DFT results

* rhombohedral Bi2FeGaO6 [#146]: r2SCAN+U crystallographic density D_x 8.58 g/cc
* monoclinic InGa3N4 [#8]: HSE06 average volume per atom 12 Å3/atom